Computed values

MgTlO6Br (space group P312), on the lattice of MgTlO6I by HSE06 (remark: doubtful) => calculated band gap Eg 0.79 eV
3R-WS2 by DD-r2SCANH => calculated band gap Eg 1.56 eV; vs experimental value: optical gap 2.07 eV (3R)
Mg2Cd3HgSe6 (space group P3m1) by LDA => calculated band gap Eg 0.32 eV
NbZr2CN2 (space group #44) by LDA => calculated band gap Eg 0.00 eV
Ga4Al2BP7 (space group #160) by HSE06 => calculated band gap Eg 1.47 eV
ScHf3N4 (space group Pm-3m) by OFR2 => calculated band gap Eg 0.00 eV
LaZrSbO6 (space group #149) by DD-r2SCANH => calculated band gap Eg 6.22 eV
LuAuGe (space group #186) by PBEsol => calculated band gap Eg 0.00 eV
PbO2 (space group #141) by r²SCAN => calculated band gap Eg 0.16 eV; vs experimental value: PbO2 (β, P42/mnm): optical gap 1.7 eV
BaAg2Se2 (space group #139) by PBEsol => calculated band gap Eg 0.64 eV
Sn2PtSSe5 (space group #156), 2 GPa by HSE06 => calculated band gap Eg 0.47 eV
CdHgTe2 (space group P-4m2), 1 + 1 superlattice by TPSSh => calculated band gap Eg 0.57 eV
HgZn2Te3 (space group #44) by r²SCAN => calculated band gap Eg 0.87 eV
Li2ClBr (space group #115), 2 GPa by BLYP+D3 => calculated band gap Eg 5.78 eV
Zn3InAlSe6 (space group #146) by PBEsol => calculated band gap Eg 1.28 eV
LiAg3TiSe4 (space group P-43m) by r²SCAN => calculated band gap Eg 1.45 eV